Crystal	Symmetry	Case	Method	Remark	Result
4H-SiC	P63mc	Ga on Si's site next to S on C's site, in its lowest form at each charge	HSE	not checked against measurements	minimum principal component of the elastic dipole tensor for q = 0 (positive = expansive) 17.2 eV; intermediate eigenvalue of the elastic dipole tensor in charge state 0 (positive for lattice expansion) 21.0 eV; highest principal component of the elastic dipole tensor, P$_{max}$ (charge state 0, positive for expansion of the host) 22.8 eV
HfO2	Pca21	Si on Hf's site next to Y on Hf's site, in its lowest form at each charge	HSE	the pair may not be bound; not checked against measurements	lowest of the three principal elastic dipole components, charge -3, Fermi level pinned to the VBM (positive = lattice dilation) 17.7 eV; second-largest principal value of the elastic dipole tensor P$_{ij}$ at q = -3 with the Fermi level at the valence band edge (positive sign for expansion) 20.7 eV; P$_{max}$(q = -3, E$_{F}$ = E$_{VBM}$), largest eigenvalue of the elastic dipole tensor (positive = expansion) 30.3 eV
zinc-blende gallium arsenide	-	Be–Te defect pair (Be$_{\mathrm{Ga}}$–Te$_{\mathrm{As}}$), energetically preferred configuration in each charge state	HSE	-	minimum principal component of the elastic dipole tensor for q = 0 (positive = expansive) -0.6 eV; intermediate eigenvalue of the elastic dipole tensor in charge state 0 (positive for lattice expansion) -0.6 eV; highest principal component of the elastic dipole tensor, P$_{max}$ (charge state 0, positive for expansion of the host) -0.3 eV
theta-alumina	C2/m	Hf–vacancy defect pair (Hf$_{\mathrm{Al}}$–v$_{\mathrm{Al}}$), energetically preferred configuration in each charge state	DD-r2SCAN	the supercell may bias an open shell's anisotropy; not checked against measurements	lowest of the three principal elastic dipole components, charge -1, Fermi level pinned to the VBM (positive = lattice dilation) -4.2 eV; second-largest principal value of the elastic dipole tensor P$_{ij}$ at q = -1 with the Fermi level at the valence band edge (positive sign for expansion) 14.2 eV; P$_{max}$(q = -1, E$_{F}$ = E$_{VBM}$), largest eigenvalue of the elastic dipole tensor (positive = expansion) 20.5 eV